Ni(001) in contact with Zr-terminated orthorhombic perovskite-structured CaZrO3(010) was studied in r²SCAN+rVV10 with HSE06 band edges, where its n-type Schottky barrier height equals 2.44 eV. PtSi on AlGaSb2(001) was studied in r²SCAN with HSE06 band edges (remark: this method failed a lab check: a barrier's change between two contacts on one III–V crystal; this method failed a lab check: a barrier's change between two nitrides or other such compounds on Si or Ge), where its n-type Schottky barrier height equals 0.494 eV and its p-type Schottky barrier height equals 0.354 eV. Cu(111) [Fm-3m] on a ZnGeO3(0001) [R-3] substrate was studied in r²SCAN+rVV10 with HSE06 band edges (remark: this method failed a lab check: a barrier's change between two metals on one substrate), where its n-type Schottky barrier height equals 1.29 eV and its p-type Schottky barrier height equals 3.17 eV. Within r²SCAN+rVV10 with HSE06 band edges, Pb(100) [Fm-3m] on a Si(100) [Fd-3m] substrate (remark: this method failed a lab check: a barrier's change between two metals on one substrate) is found to have an n-type Schottky barrier height of 0.678 eV and a p-type Schottky barrier height of 0.437 eV. When Pb on Si is measured, the Schottky barrier for electrons is 0.72 eV ((111) face, 298 K, n-type, unreconstructed (1x1)i interface, extrapolated to image-force ideality factor, I/V) and the Schottky barrier for holes is 0.55 eV (300 K). Pm(0001) [P63/mmc] on a BeO(11-20) [P63mc] substrate was studied in r²SCAN+rVV10 with HSE06 band edges (remark: this method failed a lab check: a barrier's change between two metals on one substrate; 4f levels left out), where its n-type Schottky barrier height equals 4.20 eV and its p-type Schottky barrier height equals 5.39 eV. Within r²SCAN+rVV10 with HSE06 band edges, Pd3Sn(111) [Pm-3m] on a SrMg2Bi2(0001) [P-3m1] substrate (remark: this method failed a lab check: a barrier's change between two metals on one substrate) is found to have an n-type Schottky barrier height of 0.520 eV. P213 CoSi(100) on P-3m1 CaCd2P2(0001) was studied in r²SCAN+rVV10 with HSE06 band edges (remark: this method failed a lab check: a barrier's change between two metals on one substrate), where its n-type Schottky barrier height equals 1.00 eV and its p-type Schottky barrier height equals 0.616 eV. Within r²SCAN+rVV10 with HSE06 band edges, Ag(111) [Fm-3m] on a MnS(100) [Fm-3m] substrate (remark: this method failed a lab check: a barrier's change between two metals on one substrate) is found to have an n-type Schottky barrier height of 1.40 eV and a p-type Schottky barrier height of 1.42 eV. Y3Ge4(001) [Cmcm] on a CaTiO3(001) [Pnma] substrate was studied in r²SCAN+rVV10 with HSE06 band edges (remark: this method failed a lab check: a barrier's change between two metals on one substrate), where its n-type Schottky barrier height equals 0.188 eV and its p-type Schottky barrier height equals 3.74 eV. Cr(110) [Im-3m] on a LaYO3(100) [Pnma] substrate was studied in r²SCAN+rVV10 with HSE06 band edges (remark: this method failed a lab check: a barrier's change between two metals on one substrate), where its n-type Schottky barrier height equals 1.86 eV and its p-type Schottky barrier height equals 4.49 eV. Ni2Ge(001) [Pnma] on a ZrO2(100) [P42/nmc] substrate was studied in r²SCAN+rVV10 with HSE06 band edges (remark: this method failed a lab check: a barrier's change between two metals on one substrate), where its n-type Schottky barrier height equals 2.19 eV and its p-type Schottky barrier height equals 3.50 eV. Within r²SCAN+rVV10 with HSE06 band edges, Co(0001) in contact with Ti-terminated tetragonal perovskite-structured PbTiO3(100) is found to have an n-type Schottky barrier height of 0.910 eV. SrTl(111) [Pm-3m] on a SiO2(101) [I-42d] substrate was studied in r²SCAN+rVV10 with HSE06 band edges (remark: this method failed a lab check: a barrier's change between two metals on one substrate), where its n-type Schottky barrier height equals 1.94 eV and its p-type Schottky barrier height equals 5.89 eV. Al(111) [Fm-3m] on a WS2(0001) [P63/mmc] substrate was studied in r²SCAN+rVV10 with HSE06 band edges (remark: this method failed a lab check: a barrier's change between two metals on one substrate), where its n-type Schottky barrier height equals 0.518 eV and its p-type Schottky barrier height equals 0.986 eV. Ag on AlSb(110) was studied in r²SCAN with HSE06 band edges (remark: this method failed a lab check: a barrier's change between two contacts on one III–V crystal; this method failed a lab check: a barrier's change between two nitrides or other such compounds on Si or Ge), where its n-type Schottky barrier height equals 0.965 eV and its p-type Schottky barrier height equals 0.606 eV. Within r²SCAN+rVV10 with HSE06 band edges, Au(001) in contact with fluorite-structured BaF2(110) is found to have an n-type Schottky barrier height of 4.92 eV. P63/mmc Mo2GaC(0001) on P21/m Bi2In4S9(001) was studied in r²SCAN+rVV10 with HSE06 band edges (remark: this method failed a lab check: a barrier's change between two metals on one substrate), where its n-type Schottky barrier height equals -0.0475 eV and its p-type Schottky barrier height equals 2.35 eV. Within r²SCAN+rVV10 with HSE06 band edges, Pm-3m LaPd3(111) on R-3m B6P(0001) (remark: this method failed a lab check: a barrier's change between two metals on one substrate) is found to have an n-type Schottky barrier height of 0.839 eV and a p-type Schottky barrier height of 2.36 eV. Within r²SCAN+rVV10 with HSE06 band edges, Al(100) [Fm-3m] on a ZnIn2Se4(100) [I-4] substrate (remark: this method failed a lab check: a barrier's change between two metals on one substrate) is found to have an n-type Schottky barrier height of 0.433 eV and a p-type Schottky barrier height of 1.38 eV. TiN(100) [Fm-3m] on a MgSe(100) [Fm-3m] substrate was studied in r²SCAN+rVV10 with HSE06 band edges (remark: this method failed a lab check: a barrier's change between two metals on one substrate), where its n-type Schottky barrier height equals 0.403 eV and its p-type Schottky barrier height equals 2.13 eV. monolayer ZrSe2 on Os(10-10) was studied in r²SCAN+rVV10 with HSE06 band edges (remark: this method failed a lab check: a barrier's change between two contacts, against spectra), where its n-type Schottky barrier height equals 0.362 eV and its p-type Schottky barrier height equals 0.680 eV. Within r²SCAN with HSE06 band edges, Be on Ga2AsP(001) (remark: this method failed a lab check: a barrier's change between two contacts on one III–V crystal; this method failed a lab check: a barrier's change between two nitrides or other such compounds on Si or Ge) is found to have an n-type Schottky barrier height of 0.930 eV and a p-type Schottky barrier height of 0.878 eV. Yb3Si5(10-10) [P-62m] on a Rb2PtCl6(111) [Fm-3m] substrate was studied in r²SCAN+rVV10 with HSE06 band edges (remark: this method failed a lab check: a barrier's change between two metals on one substrate), where its n-type Schottky barrier height equals 1.09 eV and its p-type Schottky barrier height equals 1.92 eV. Within r²SCAN+rVV10 with HSE06 band edges, CuZn(110) in contact with K2NiF4-structured Sr2TiO4(001) is found to have an n-type Schottky barrier height of 1.41 eV.